| Crystal | Space group | System | Functional | Remark | Result |
|---|---|---|---|---|---|
| InO$_3$Sc | P3m1 | +2.4% (11$\bar{2}$0) biaxial strain | PBEsol | - | energy relative to the unstrained structure 7.807 meV per atom; average in-plane stress (tensile positive) 4.567 GPa |
| Co$_5$FeMnPt | Pmmm | - | PBE | - | magnetization M 1.80 μB/atom |
| Mo$_3$S$_5$Se$_3$W | Cm | +0.75% (100) biaxial strain | r2SCAN+D3(BJ)-ATM | - | theoretical lowest direct band-gap energy E$_{dir}$ 1.575 eV |
| AlCd | Pm$\bar{3}$m | - | PBEsol | doubtful | Fermi-surface average of v$_F$ 15.36 10⁵ m/s; E − E(Fd$\bar{3}$m) 28.84 meV per atom |
| In2PAs | R3m | - | PBEsol | - | formation energy from the elements -0.19 eV/atom |
| B$_5$N$_6$Sb | P$\bar{6}$m2 | - | PET-OMAD-S (machine-learned potential) | doubtful: it includes the strain energy of another functional's geometry | formation energy from the elements 0.56 eV/atom |
| InKLaO$_6$Ta | P4mm | - | PBE | doubtful | harmonic mean of the directional hole effective masses 1.721 mₑ |
| La$_6$PbSn | P4/mmm | - | PBE+SOC | - | mean density of states in a window of roughly ±0.2 eV centred on E$_F$ 1.381 states/eV per atom |